DFT (PBEsol) run on BaPd2CSe in P4mm, biaxial ε∥ = +1%, (100) plane finished: lattice parameter c = 6.369 Å, ρ = 7.700 g cm⁻³, average nearest-neighbor distance ⟨dNN⟩ = 2.463 Å, min. Ba–1NN distance = 3.202 Å, first-shell Ba bond distance (max.) = 3.366 Å, out-of-plane strain normal to (100) = -0.972 %
DFT (PBEsol) run on KLaSn2O6 (potassium lanthanum tin oxide) in P4/mmm, -1% [001] uniaxial strain finished: electron effective mass m* = 0.21 m0
DFT (PBE) run on intermetallic W2Rh3Co3 in Amm2 finished: magnetization M = 0.20 Bohr magnetons per atom
DFT (PBE) run on Ba3Ca3GaBiO2 in P-4m2 finished: volume = 27.6 A^3/atom
DFT (PBEsol) run on ordered In0.75Ga0.25S, ultrathin sheet, biaxial in-plane strain ε = +1% finished: average nearest-neighbor distance ⟨dNN⟩ = 2.456 Å, height difference Δz between the highest and lowest atoms = 5.105 Å, first-shell Ga bond distance (max.) = 2.627 Å
LAK run on ordered PbZr0.5Hf0.5O3 in Fm-3m (remark: doubtful: it includes the strain energy of another functional's geometry) finished: ΔEf = -2.87 eV atom⁻¹
r2SCAN meta-GGA run on ordered Ge0.25Si0.75 in P-4m2, +3.6% (100) biaxial strain, out-of-plane dimension fixed finished: calculated minimum direct band gap = 0.698 eV
DFT (PBEsol) run on ZrWHf2N4 (zirconium tungsten hafnium nitride) in P-3m1 finished: volume = 11.4 A^3/atom
DFT (PBE) run on ordered In0.5Ga0.5P in P3m1 finished: volume = 23.6 A^3/atom
DFT (PBEsol) run on weberite-type Y3TaO7 in C2221, +2% [010] uniaxial strain finished: electron effective mass m* = 1.09 m0
DFT-LDA run on MgZn2Se3 (magnesium zinc selenide) in Imm2 finished: ρ = 4.732 g cm⁻³, average nearest-neighbor distance ⟨dNN⟩ = 2.436 Å, a = 4.006 Å, b-axis length = 12.05 Å, lattice parameter c = 5.697 Å, average distance from the Se site to its 4 nearest neighbors = 2.461 Å
DFT (PBE) run on AgWO3 (silver tungsten oxide) in Pm-3m finished: bulk modulus = 222 GPa
GLLB-SC run on sapphire (alumina), -3.6% (0001) biaxial strain, out-of-plane dimension fixed finished: electron effective mass m* = 0.45 m0
DFT (PBE) run on MoHfP2 in P-3m1 finished: volume = 16.1 A^3/atom
DFT (PBE) run on ordered AgCl0.5Br0.5 in R-3m finished: calculated energy band gap = 0.76 eV
DFT (PBEsol) run on ordered CdSn0.5Si0.5O3 in R3, biaxial ε∥ = -1.2%, (10-10) plane (remark: doubtful) finished: hole eff. mass (directional harmonic avg.) = 2.551 m0
PBE+U run on TlCrMo2O8 (thallium chromium molybdenum oxide) in P-3m1 finished: magnetization M = 0.25 Bohr magnetons per atom
PBE+D3(BJ) run on In2GaTe2S2 in Pm, +3% [100] uniaxial strain finished: volume = 28.7 A^3/atom
SevenNet-0 (machine-learned potential) run on Ca3In2Bi4 in Pnnm finished: shear modulus (VRH average) = 9.00 GPa, VRH-averaged elastic modulus E = 24.61 GPa
SCAN run on intermetallic Mn2Ag4GaPb in R-3m finished: magnetization M = 1.10 Bohr magnetons per atom
Stillinger-Weber (force field) run on ordered Cd0.5Zn0.5S in P-4m2, under an applied pressure of 1.5 GPa finished: volume = 21.7 A^3/atom
rev-vdW-DF2 run on PbCdZrTe4 (lead cadmium zirconium telluride) in R3m finished: ΔEf = -0.58 eV atom⁻¹
PBE+D3(BJ) run on CaPbH4 (calcium lead hydride) in P-6m2 finished: volume = 11.4 A^3/atom
r2SCAN meta-GGA run on CuBiOTe in P4/nmm, biaxial ε∥ = -0.5%, (001) plane finished: volume = 19.5 A^3/atom
DFT-LDA run on AlBN2 in P3m1 finished: calculated minimum direct band gap = 4.504 eV
DFT-LDA run on ordered Cd0.75Hg0.25Se0.5Te0.5 in Pmm2, biaxial ε∥ = -3%, (001) plane finished: first-shell Te bond distance (max.) = 2.762 Å, out-of-plane strain normal to (001) = 4.384 %
PET-MAD-S 1.6 (machine-learned potential) run on CdZnSnO4 (cadmium zinc tin oxide) in Imma, biaxial ε∥ = -0.8%, (010) plane finished: volume = 12.6 A^3/atom
MACE-MPA-0 (machine-learned potential) run on TiAgAl in P3m1 finished: bulk modulus = 94 GPa
rev-vdW-DF2 run on ordered SnS0.25Se0.25Te0.5 in Pm, at the lattice parameters of Ge4SSeTe2 finished: average nearest-neighbor distance ⟨dNN⟩ = 2.779 Å, average distance from the Sn site to its 3 nearest neighbors = 2.819 Å
rigid-ion Morse (force field) run on CaZnO2 (calcium zinc oxide) in R-3m finished: lowest Γ-point phonon frequency excluding acoustic modes (imaginary reported as negative) = 96.68 cm^-1
DFT (PBEsol) run on PtCu2 in P-3m1 finished: electronic density of states near the Fermi level (within about 0.2 eV) = 0.375 states/eV per atom, mean carrier speed at the Fermi energy = 7.985 10⁵ m/s
PET-OMat-S (machine-learned potential) run on ordered Hf0.5Ti0.5Si2 in F222 finished: ΔEf = -0.49 eV atom⁻¹